Calculated properties

With CCSD(T)//PBE0-D3(BJ), we obtain for the gas-phase reaction InH2(hmds) → InH + SiMe3(NHSiMe3) (hmds: bis(trimethylsilyl)amido) (remark: not checked against measurements) a one-step enthalpic barrier at 298 K of 183.7 kJ mol⁻¹. Calculations on the gas-phase reaction SbH2(iBu) → SbH + isobutane with PBE0-D3(BJ) (remark: not checked against measurements; the products need a change of spin) yield a one-step enthalpic barrier at 298 K of 171.7 kJ mol⁻¹ and a ΔS^‡ for one step at 298 K, 1 bar of 0 J/(mol K). With PW6B95-D3(BJ)//ωB97X-D3(BJ), we obtain for WF6 + SiHCl3 → W(SiCl3)F5 + HF (silylation, gas phase) (remark: not checked against measurements) an enthalpy of activation at 298 K (singlet pathway, from separated reactants) of 222.5 kJ mol⁻¹. Calculations on the gas-phase reaction In(NEt2)3 + H2S → In(NEt2)2(SH) + HNEt2 with ωB97M(2)//ωB97M-V (remark: not checked against measurements; the reactants first form a complex; the barrier from the reactants' complex may be much higher) yield a ΔH^‡ at 298 K for one step, referenced to isolated reactants of -27.2 kJ mol⁻¹. Calculations on the gas-phase reaction WO2F2 + H2 → WO2HF + HF with ωB97M(2)//PBE0-D3(BJ) (remark: not checked against measurements) yield a ΔH^‡ at 298 K for one step, referenced to isolated reactants of 135.3 kJ mol⁻¹. With r2SCAN-D4//ωB97X-D3(BJ), we obtain for the gas-phase reaction MoOF4 + Si(NH2)(OSiH3)3 → Mo(OSi(OSiH3)3)(NH2)F4 (second reactant: a molecular model of an amino group on oxide; surface modeled: silicon oxynitride) (remark: not checked against measurements) an enthalpy of activation at 298 K (singlet pathway, from separated reactants) of 66.6 kJ mol⁻¹. With PBE0-D3(BJ)//ωB97X-D3(BJ), we obtain for the gas-phase insertion Pt(CH3)3Cp + SiH2 → Pt(SiH2CH3)(CH3)2Cp (remark: the same calculation in ωB97M-V missed its lab check on activation energies) an enthalpy of activation at 298 K (singlet pathway, from separated reactants) of -19.4 kJ mol⁻¹. With r2SCAN-D4//PBE0-D3(BJ), we obtain for the gas-phase reaction W(OtBu)6 + NH3 → W(NH2)(OtBu)5 + tBuOH (remark: not checked against measurements; the barrier from the reactants' complex may be much higher) a ΔH^‡ at 298 K for one step, referenced to isolated reactants of 179.4 kJ mol⁻¹. With r2SCAN-D4//PBE0-D3(BJ), we obtain for the gas-phase reaction Sn(NEtMe)4 + H2O → Sn(NEtMe)3(OH) + HNEtMe (remark: not checked against measurements; the reactants first form a complex; the barrier from the reactants' complex may be much higher) a ΔH^‡ at 298 K for one step, referenced to isolated reactants of -18.5 kJ mol⁻¹. Calculations on the gas-phase reaction WCp2H2 + H2O → WCp2H(OH) + H2 with ωB97M-V//PBE0-D3(BJ) (remark: not checked against measurements; the barrier from the reactants' complex may be much higher) yield a ΔH^‡ at 298 K for one step, referenced to isolated reactants of 214.1 kJ mol⁻¹, a one-step free-energy barrier at T = 298 K and p = 1 bar, measured from the isolated reactants of 258 kJ mol⁻¹, a one-step free-energy barrier at T = 500 K and p = 1 bar, measured from the isolated reactants of 288 kJ mol⁻¹ and a one-step free-energy barrier at T = 700 K and p = 1 bar, measured from the isolated reactants of 317 kJ mol⁻¹. Calculations on the vapor-phase conversion of NbF5 to Nb(CH3N(CH3)NH)F4 by protonolysis with (CH3)2NNH2 (byproduct HF) with PBE0-D3(BJ)//ωB97X-D3(BJ) (remark: the same calculation in ωB97M-V missed its lab check on activation energies; the saddle lies below the separated products) yield an enthalpy of activation at 298 K (singlet pathway, from separated reactants) of -7.0 kJ mol⁻¹. With CCSD(T)//ωB97M-V, we obtain for the gas-phase reaction Si2H6 → SiH4 + SiH2 (remark: the same calculation in ωB97M-V missed its lab check on main-group barriers; the saddle lies below the separated products) an enthalpy barrier at 298 K for one step of 181.6 kJ mol⁻¹. Calculations on the gas-phase abstraction Ir(EtCp)(chd) + H → Ir(cyclo[C(CHCH3)CHCHCHCH])(chd) + H2 (chd: 1,3-cyclohexadiene) with PBE0-D3(BJ)//ωB97X-D3(BJ) (remark: the same calculation in ωB97M-V missed its lab check on activation energies) yield a 298 K activation enthalpy for the doublet channel measured from the separated-reactant asymptote of 7.9 kJ mol⁻¹. Calculations on the gas-phase reaction Ru(CH2CHCH2)2(cod) → Ru(cod) + CH2CHCH2CH2CHCH2 (cod: 1,5-cyclooctadiene) with CCSD(T)//PBE0-D3(BJ) (remark: the same calculation in ωB97M-V missed its lab check on main-group barriers; the saddle lies below the separated products) yield an enthalpy barrier at 298 K for one step of 245.5 kJ mol⁻¹. Calculations on the gas-phase reaction Rh(allyl)(CO)2 + NH3 → Rh(NH2)(CO)2 + propene with CCSD(T)//PBE0-D3(BJ) (remark: not checked against measurements; the saddle lies below the separated products; the barrier from the reactants' complex may be much higher) yield a ΔH^‡ at 298 K for one step, referenced to isolated reactants of 82.7 kJ mol⁻¹. Calculations on the gas-phase reaction RuCp2 + HF → RuCpF + CpH with CCSD(T)//PBE0-D3(BJ) (remark: not checked against measurements; the saddle lies below the separated products; the barrier from the reactants' complex may be much higher) yield a ΔH^‡ at 298 K for one step, referenced to isolated reactants of 195.6 kJ mol⁻¹. Calculations on the gas-phase reaction Al(N(CH3)2)2(Me-amd) → Al(CH3NC(CH2)NCH3)(N(CH3)2) + HN(CH3)2 (Me-amd: N,N'-dimethylacetamidinate) with rev-vdW-DF2//PBE0-D3(BJ) (remark: the same calculation in ωB97M-V missed its lab check on main-group barriers; the saddle lies below the separated products) yield an enthalpy barrier at 298 K for one step of 149.2 kJ mol⁻¹. Calculations on the gas-phase reaction SnBr4 + HF → SnFBr3 + HBr with ωB97M-V//PBE0-D3(BJ) (remark: not checked against measurements; the barrier from the reactants' complex may be much higher) yield a ΔH^‡ at 298 K for one step, referenced to isolated reactants of 73.2 kJ mol⁻¹, a one-step free-energy barrier at T = 298 K and p = 1 bar, measured from the isolated reactants of 111 kJ mol⁻¹, a one-step free-energy barrier at T = 500 K and p = 1 bar, measured from the isolated reactants of 137 kJ mol⁻¹ and a one-step free-energy barrier at T = 700 K and p = 1 bar, measured from the isolated reactants of 164 kJ mol⁻¹. With ωB97M-V//ωB97X-D3(BJ), we obtain for the gas-phase addition pathway from WO2Cl2 + Si2H6 to W(SiH3O)2Cl2 (remark: not checked against measurements; spin-contaminated; strong spin-orbit coupling is left out) an enthalpy of activation at 298 K (singlet pathway, from separated reactants) of 201.8 kJ mol⁻¹. With CCSD(T)//PBE0-D3(BJ), we obtain for the gas-phase reaction AsH2(SH) → AsH + H2S (remark: not checked against measurements; the products need a change of spin) a one-step enthalpic barrier at 298 K of 198.3 kJ mol⁻¹. Calculations on the gas-phase oxidative addition of H2O to MoCl4 to form MoH(OH)Cl4 with ωB97M-V//ωB97X-D3(BJ) (remark: this method missed its lab check on activation energies) yield an activation enthalpy at 298 K relative to the separated reactants on the triplet surface of 292.1 kJ mol⁻¹. Calculations on the gas-phase reaction AlH2(NEtMe) → AlH + HNEtMe with ωB97M(2)//PBE0-D3(BJ) (remark: not checked against measurements; the program warned about an electronic state) yield a one-step enthalpic barrier at 298 K of 285.9 kJ mol⁻¹. With ωB97M-V//PBE0-D3(BJ), we obtain for the gas-phase reaction SiHBr3 → SiBr2 + HBr (remark: this method missed its lab check on main-group barriers) an enthalpy barrier at 298 K for one step of 259.6 kJ mol⁻¹. Calculations on the gas-phase reaction Al(CH3CH(CH2)CH3)2(Me-amd) → Al(CH3CH(CH2)CH2)(Me-amd) + CH3CH(CH3)CH3 (Me-amd: N,N'-dimethylacetamidinate) with CCSD(T)//PBE0-D3(BJ) (remark: the same calculation in ωB97M-V missed its lab check on main-group barriers) yield an enthalpy barrier at 298 K for one step of 246.0 kJ mol⁻¹.